amorphous gallium zinc oxide with an atomic Ga:Zn ratio of 5:1, Ga atom (bonded to 4 O and 1 H; to 4 O without the defect; 1.98 Å from the defect) at an O vacancy holding one H (charge +1; as H on metal; the missing O was bonded to 3 Ga; nearest metals Ga at 1.8 Å, Ga at 2.2 Å, Ga at 2.4 Å, Ga at 3.3 Å and Ga at 3.5 Å) | r2SCAN meta-GGA (remark: not checked against measurements; a learned potential made the glass; without the cell's charged background, about 0.2 eV higher per unit of positive charge; with the core hole its sign may differ) | initial-state Ga 1s binding energy relative to the average for gallium in the defect-free film 0.56 eV | initial-state ΔBE(Ga 1s) vs. the same atom without the defect 0.47 eV
reaction C2HF5(g) → CHF2CF2(g) + F(g), parent molecule: pentafluoroethane | r²SCAN-D4//ωB97X-D3(BJ) (remark: not checked against measurements) | BDE(0 K) 5.23 eV
amorphous In-Ga-Zn oxide (In:Ga:Zn = 1:3:6), Zn atom (bonded to 4 O; 2.79 Å from the defect) at interstitial H (charge -1; as H on metal; nearest metals Zn at 1.7 Å, In at 1.9 Å, Zn at 2.8 Å, Zn at 2.9 Å and Zn at 3.2 Å) | HSE06 on r²SCAN geometries (remark: such values missed their lab check; a learned potential made the glass; usually not the lowest form at this charge) | nuclear quadrupole coupling constant C_Q of ⁶⁷Zn -19.6 MHz
6-cation-layer brookite TiO2(100) slab in vacuum, orientation given for a 9.2 × 5.4 × 5.1 Å bulk cell, each surface carrying 1 adsorbed H2O per 28 Å² | PBEsol on r²SCAN+rVV10 geometries (remark: the same calculation in r2SCAN+rVV10 missed its lab check) | γ_surf (mean of both faces, relative to the crystal and free H2O at 0 K) 0.3 J/m2 | integral adsorption energy per H2O, starting from the uncovered film (negative for exothermic uptake) -1.296 eV
the aqueous reaction HF + Zr(OH)3(OZrF3) → ZrF4 + Zr(OH)4, undissociated molecules at 1 mol/L in pure water, no explicit solvent | DLPNO-CCSD(T)/CBS//B3LYP-D4 plus ωB97M-V/SMD solvation (remark: checked against only a few measurements; the continuum hydrates HF too weakly) | free-energy change ΔG from reactants to products at 25 °C -24.2 kJ/mol
amorphous Al2O3 with 7.2 OH/nm², MoCl5 adsorbed on a full inhibitor layer of hexafluoroacetylacetone (enol) (bound by Hhfac + OH* → C5HO2F6* + H2O; 2.7 per nm²), less one molecule per cell,, 1.11 nm² supercell | transition-state theory on r²SCAN+rVV10 (remark: not checked against measurements; one patch of a glass that a learned potential made; the slab has a lower form; with estimated vibrations) | Arrhenius parameter Ea of molecular desorption at 400 °C 1.00 eV | log10 of the desorption prefactor of the molecularly adsorbed species in s⁻¹ at 400 °C 18.1 | log10(k_des/s⁻¹) for molecular desorption at 250 °C 8.5 | log10(k_des/s⁻¹) for molecular desorption at 400 °C 10.6 | log10(k_des/s⁻¹) for molecular desorption at 550 °C 12.0
the gas-phase ion-pair formation e⁻ + AlF3(PMe3) → AlF2(PMe3)⁺ + F⁻ + e⁻ | B2GP-PLYP-D3(BJ)//ωB97X-D3(BJ) (remark: not checked against measurements) | 0 K thermochemical threshold energy 9.26 eV
amorphous SiO2 with 4.1 OH/nm², reaction Si(OH)(OtBu)3 → C12H27O4Si* + H* (by O-H scission, opening one of the surface's Si-O bonds; Si(OH)(OtBu)3 = tris(tert-butoxy)(hydroxy)silane), 1.45 nm² supercell | rev-vdW-DF2//r²SCAN+rVV10 (remark: r2SCAN+rVV10 missed its lab check on barriers; one patch of a glass that a learned potential made; the slab has a lower form) | surface reaction barrier starting from the adsorbed state 1.26 eV | ETS − E(separated reactants) -0.18 eV
amorphous phase of In-Ga-Zn-O with 4:2:3 cation stoichiometry, In atom (neighbours O at 2.13, 2.14, 2.18, 2.20, 2.20 and 2.26 Å; nearest metal Ga at 3.04 Å; 3.17 Å from the defect) at interstitial H (charge +1; as a hydroxyl; nearest metals Ga at 2.4 Å, In at 2.7 Å, Ga at 2.8 Å, In at 2.8 Å and In at 2.8 Å) | r2SCAN meta-GGA (remark: not checked against measurements; a learned potential made the glass; without the cell's charged background, about 0.2 eV higher per unit of positive charge; with the core hole its sign may differ) | initial-state In 1s binding energy relative to the average for indium in the defect-free film -0.45 eV | initial-state ΔBE(In 1s) vs. the same atom without the defect 0.33 eV
[Zn(C8H4O4)(H2O)5]⁰(aq), octahedral, singlet, ligand bound by 1 carboxyl O; ligand, in any protonation state: phthalate | B3LYP-D4/C-PCM with no outer waters | maximum harmonic vibrational wavenumber 3827 cm⁻¹
a Si vacancy near the interface of Si4O5N2 on Si(001), 3.3 Å into the Si from interface 2, at a site bonded to 4 Si | HSE06 hybrid DFT (remark: one site in one model) | total spin magnetic moment (q = -2) 0.00 μ_B | minimum Si–Si distance across the vacancy (q = -2) 2.54 angstrom
HfO2/SiO2 (both amorphous) between (001)-oriented TiN electrodes with O added at an areal density of 1.7 nm⁻², N atom (bonded to 1 Al at 2.02 Å, 4 Ti at 2.14 to 2.23 Å and 1 Hf at 2.33 Å; bonded to the added Al; in the electrode's outer plane against the amorphous HfO2) at Al on Ti's site (in the electrode's outer plane against the amorphous HfO2) in a stack | r²SCAN ΔSCF (remark: atoms' shifts narrowly missed their lab check; one small model of the interface) | EB(N 1s) relative to EF, calibrated to one measured peak 396.92 eV | shift in the nitrogen 1s binding energy from its average in the interior of the electrode in the structure without the defect -0.26 eV